A15 SnTa3, substitutional Cd impurity at the Ta site (Cd_Ta), 1 out of 24 by r2SCAN+SOC => substitution energy E_sub 1.1 eV
tetragonal Rh-Pd compound RhPd5(101) surface (space group P4/mmm), d_slab = 10.6 Å by AM05 => vacuum work function 4.7 eV
tetragonal tantalum iridium ruthenium silicide (TaIr2RuSi2) (space group I4mm) by rev-vdW-DF2 => mixing enthalpy with respect to P4/mmm TaRu3Si2 and P4/mmm TaIr3Si2 -83.59 meV atom⁻¹
Pt2Pd2Ni5 (space group C2/m) by DFT-r2SCAN => DOS within ~0.2 eV of EF 1.125 states/eV per atom, degree of spin polarisation around EF -73.70 %, largest atomic spin magnetic moment 0.915 μ_B
tetragonal copper molybdenum selenide (Cu2MoSe4) (space group I-42m), freestanding sheet, 2-layer stack by DFT-HSE06 => computed Eg (direct) 2.069 eV
trigonal Cu-Al compound Cu2Al3 (space group P-3m1), substitutional Nb impurity at the Cu site (Nb_Cu), 1 out of 18 by DFT-r2SCAN => DOS within ~0.4 eV of EF 0.258 states/eV per atom
trigonal tungsten hydride (WH) (space group P-3m1) by HSE12s => DOS within ~0.4 eV of EF 0.299 states/eV per atom
HfTiGe (space group P-62m) by PET-OMat-S (machine-learned potential) => bulk modulus B0 136 GPa
hexagonal titanium nickel germanide (TiNi6Ge6) (space group P6/mmm), (10-11) face, d_slab = 11.3 Å by DFT-PBEsol => average nearest-neighbor distance ⟨dNN⟩ 2.400 Å, vertical distance between the film's topmost and bottommost nuclei 10.01 Å, minimum distance between any two atoms 2.322 Å
ZrTiAg (space group P4/nmm), (001) surface, 9.3 Å film by DFT-PBEsol => DOS within ~0.2 eV of EF 1.247 states/eV per atom
Mg3La4 (space group Cmmm), neutral Mg vacancy (site 2 of 2), 28-atom cell by DFT-r2SCAN => mean outward NN displacement Δr around the defect 0.019 Å, largest displacement of a host atom 0.215 Å
rhombohedral calcium magnesium selenide (Ca4MgSe5) (space group R-3m), neutral Se self-interstitial (Se_i), periodic cell with 40 atoms by DFT-HSE06 => computed largest energy gap near the Fermi level 1.985 eV, computed E_gap (HOMO-LUMO) 1.985 eV
CaCu2As2 (space group P-3m1), (11-20) surface, 8.0 Å film by DFT-PBEsol => computed E_gap 0.0 eV
orthorhombic MgFr2SeS (space group Ima2) by DFT-PBEsol => computed E_gap 2.0 eV
tetragonal silver copper tin telluride (Ag2CuSnTe4) (space group I-42m), (100) face, d_slab = 15.3 Å by DFT (LDA) => DOS within ~0.2 eV of EF 0.417 states/eV per atom
tetragonal Ni4Zr3As2Sb2 (space group I-42m) by DFT-r2SCAN => mean atomic volume 19 Å³ per atom